HSE06 hybrid DFT predicts that Hf4Co2Cu in R-3m (remark: doubtful: it includes the strain energy of another functional's geometry) has a ΔHf of 0.00 eV per atom.